Relaxed structures from a DFT study of H2O adsorbed on bare β-Si3N4(0001)

They can include metastable forms and reference structures, such as a clean host or a free molecule. Learned potentials proposed many of the starting structures, and made any amorphous part.

A slab (H20N60OSi45), relaxed in r2SCAN+rVV10 with the first 60 atoms held:
126
Lattice="13.1581 0 0 -6.5791 11.3953 0 0 0 24" pbc="T T F"
H 10.907 0.976 5
H 6.859 1.361 5
H 1.971 1.461 5
H 4.328 4.775 5
H 0.28 5.159 5
H 8.55 5.26 5
H -2.251 8.573 5
H 6.859 8.957 5
H 1.971 9.058 5
H 4.546 1.866 5.36
H -0.657 2.727 5.36
H 9.268 3.005 5.359
H -2.033 5.664 5.36
H 5.922 6.525 5.36
H 2.689 6.803 5.359
H 4.546 9.463 5.36
H -0.657 10.323 5.36
H -3.89 10.602 5.359
N 8.772 0 6.197
Si 10.487 0.212 6.197
Si 7.731 1.379 6.197
Si 1.52 2.207 6.197
N -0.203 2.392 6.197
N 4.609 2.426 6.197
N 8.752 2.779 6.197
N 2.193 3.798 6.197
Si 3.908 4.011 6.197
Si 1.152 5.177 6.197
Si 8.099 6.006 6.197
N -1.97 6.225 6.197
N 6.376 6.191 6.197
N 2.173 6.577 6.197
N -4.386 7.597 6.197
Si -2.672 7.809 6.197
Si 7.731 8.975 6.197
Si 1.52 9.804 6.197
N -0.203 9.989 6.197
N 4.609 10.023 6.197
N -4.406 10.375 6.197
N 4.386 0 7.649
N 10.985 1.02 7.649
N 1.97 1.372 7.649
N 6.782 1.406 7.649
Si 5.059 1.591 7.649
Si -1.152 2.42 7.649
Si 9.251 3.586 7.649
N -2.193 3.799 7.649
N 4.406 4.818 7.649
N 0.203 5.205 7.649
N 8.549 5.171 7.649
Si -1.52 5.389 7.649
Si 5.427 6.218 7.649
Si 2.672 7.384 7.649
N 4.386 7.597 7.649
N -2.173 8.617 7.649
N 1.97 8.969 7.649
N 6.782 9.003 7.649
Si 5.059 9.188 7.649
Si -1.152 10.017 7.649
Si -3.908 11.183 7.649
N 8.772 0.003 9.121
Si 10.502 0.188 9.073
Si 7.747 1.409 9.074
Si 1.484 2.215 9.066
N -0.232 2.353 9.111
N 4.654 2.414 9.119
N 8.741 2.816 9.11
N 2.197 3.796 9.12
Si 3.926 3.986 9.075
Si 1.163 5.205 9.076
Si 8.079 6.011 9.073
N -1.929 6.211 9.107
N 6.351 6.166 9.108
N 2.164 6.619 9.114
N -4.382 7.605 9.125
Si -2.634 7.785 9.124
Si 7.752 8.99 9.062
Si 1.491 9.809 9.069
N -0.228 9.974 9.109
N 4.655 10.017 9.114
N -4.425 10.422 9.117
N 10.907 1.031 10.542
N 4.327 4.835 10.546
N 0.23 5.114 10.534
N 8.606 5.223 10.528
N 2.033 9.042 10.539
N 6.826 8.981 10.544
N 4.386 0.005 10.629
N 6.819 1.341 10.555
N 2.003 1.436 10.552
Si 5.09 1.595 10.647
Si -1.178 2.415 10.631
Si 9.262 3.612 10.628
N -2.189 3.796 10.576
Si 5.422 6.207 10.634
Si 2.68 7.41 10.633
N 4.398 7.601 10.593
N -2.233 8.62 10.578
Si 5.077 9.184 10.637
Si -1.175 9.983 10.619
Si -3.89 11.238 10.57
Si -1.52 5.398 10.65
Si 7.97 1.476 11.796
Si 1.316 2.392 11.786
Si 3.852 3.793 11.795
Si 1.333 5.297 11.8
Si 7.958 6.141 11.79
Si 7.953 8.914 11.779
Si 1.369 9.973 11.784
Si 3.893 11.383 11.8
N -0.26 2.359 12.042
N 4.612 2.404 12.042
N 8.776 2.833 12.041
N -1.881 6.215 12.03
N 6.368 6.193 12.018
N 2.179 6.635 12.037
N -0.213 10.034 12.017
N 4.655 9.998 12.046
N -4.424 10.371 12.004
Si -2.517 7.712 12.089
N 8.796 0.014 12.264
N 2.173 3.825 12.255
N -4.35 7.552 12.26
H -3.672 10.297 12.695
H -1.407 9.236 13.22
O -2.251 8.749 13.323
